reaction Ru(C6H6)(chd)* → Ru(cyclo[CCHCHCHCHCH])(chd)* + H* on Ru(0001) precovered with 1.3 chd per nm², 1.59 nm² cell, chd: 1,3-cyclohexadiene by harmonic transition-state theory on optB88-vdW//rev-vdW-DF2 (remark: the same calculation in rev-vdW-DF2 missed its lab check on clean surfaces' barriers; the search may have missed a lower arrangement of the layer; may be too fast, as any rise to the separated fragments isn't counted) -> lg(k_fwd/s⁻¹) at 200 °C 7.9, lg(k_fwd/s⁻¹) at 300 °C 8.8, lg(k_fwd/s⁻¹) at 400 °C 9.5
amorphous InGaZnO4, O atom (bonded to 2 In and 1 Zn; 3.80 Å from the defect) at interstitial H (charge +1; as a hydroxyl; nearest metals Ga at 2.3 Å, Ga at 2.4 Å, Zn at 2.6 Å, Zn at 2.6 Å and Ga at 2.9 Å) by DFT (r2SCAN) (remark: not checked against measurements; a learned potential made the glass; without the cell's charged background, about 0.2 eV higher per unit of positive charge; with the core hole its sign may differ) -> initial-state O 1s binding energy relative to the average for oxygen in the defect-free film 0.36 eV, O 1s binding energy shift in the initial-state approximation, relative to the same atom without the defect 0.07 eV
Mn at the Σ3 (110) twist grain boundary in bcc Mo, substituting on the most open Mo site, one solute atom per 0.84 nm² by DFT (r2SCAN) (remark: this method missed its lab check) -> impurity segregation energy with respect to the substitutional position in bulk Mo (negative = attractive) 0.02 eV
normal-density SiO2 continuous random network generated by bond switching, one Ar atom, at one cell's bottleneck, in a ring of 7 Si and 7 O atoms, centred 2.33 Å from the nearest atom of the undisturbed glass, closest contact Ar to O 2.58 Å by r²SCAN+rVV10 (remark: this method missed its lab check on average over such films; the glass is a bond-switching model) -> activation energy of permeability (peak of the lowest-barrier path across the glass, gas-phase reference) 0.86 eV, bottleneck energy of the easiest diffusion path through the glass, relative to the most stable site 1.13 eV, zero-point energy correction to the permeation barrier 0.03 eV
Si(100)-(2×1) passivated with one H per dimer atom (two per dimer), etch step (*Si)2SiF2 + HF(g) + HF(g) → (*Si)SiF3 + *SiH + HF(g) (HF breaking the Si-Si back bond, with a second HF as the proton's relay; once the site has reacted with 1 HF), 1.18 nm² cell by r²SCAN+rVV10 (remark: other bonds change too) -> bond distance of the new Si–F bond in the final state 1.59 Å, bond distance of the new Si–H bond in the final state 1.49 Å
monoclinic hafnia, Al–N complex (Al_{Hf}–N_{O}), charge +3, spin 1/2, on the O site with 3 Hf at a mean 2.08 Å, about C1 symmetry, nucleus: O with 1 Al at 1.85 Å and 3 Hf at 2.19 to 2.26 Å, 2.61 Å from the atom with the most spin by PBEsol on HSE06 geometries -> ¹⁷O A_iso -1.62 MHz, oxygen-17 anisotropic hyperfine constant b, defined by A∥ = a + 2b -2.39 MHz, ¹⁷O C_Q 1.01 MHz, net spin within the atom's Voronoi cell 0.014 electrons
reaction Ir(acac)(CO)2* + O* → Ir(CO)2* + CH3C(O)2CHC(CH3)O* on Ir(211), acac: acetylacetonate by RPBE//rev-vdW-DF2 (remark: this method puts whole depositions too far uphill) -> reaction energy for separately adsorbed reactants and products 0.39 eV
PF3⁻ loss from Co(CO)(NO)(PF3)⁻ to form Co(CO)(NO) in the gas phase by ωB97M-V//ωB97X-D3(BJ) (remark: not checked against measurements; spin-contaminated) -> reaction energy for dissociation at 0 K 3.29 eV
bimolecular oxidative-addition reaction between CuCl(g) and CH4(g) producing CuH(CH3)Cl(g) by r²SCAN-D4//ωB97X-D3(BJ) (remark: the same calculation in ωB97M-V missed its lab check on activation energies) -> enthalpic barrier at 298 K from infinitely separated reactants along the triplet reaction path 271.2 kJ mol⁻¹
CH2C(CH)CH2 adsorbed on Al-terminated RuAl(100) by rev-vdW-DF2 -> net QTAIM charge on the adsorbate -2.20 e, work function change upon adsorption at one adsorbate per 1.07 nm² 0.33 eV, highest harmonic vibrational frequency of the adsorbate 3055 1/cm
sapphire (aluminum oxide), C–vacancy complex (C_{O}–V_{O}), in its lowest form at each charge by DFT (r2SCAN) (remark: not checked against measurements) -> V_rel (q = 0) 8.1 Å3, rate of change of formation energy with (001) in-plane biaxial tensile strain at charge 0 -130 meV/%, strain derivative of the defect formation energy for uniaxial stress along [100] (tensile strain positive), charge state 0, minimum over defect orientations -136 meV/%, strain derivative of the defect formation energy for uniaxial stress along [100] (tensile strain positive), charge state 0, maximum over defect orientations 24 meV/%
Sr_Zr at the 180° domain wall on (010) in polar orthorhombic ZrO2 (space group Pca2_1), with the tetragonal pattern reversed and the polar layers in register, which is locally Pbca, charge -2, defect at (0, 0, 0) of the non-polar parent's cell, one defect per 54 Å² of wall, wall moving with oxygen crossing the cation plane by r²SCAN+rVV10 (remark: not checked against measurements; uncorrected for its images' field, which can attract the wall) -> energy barrier for the domain wall to step through the defect in the easier direction 0.647 eV, barrier to the wall stepping through the defect in the less favorable direction 0.730 eV, E_a for domain-wall motion past the defect (overall, easy direction) 0.763 eV, E_a for domain-wall motion past the defect (overall, hard direction) 0.856 eV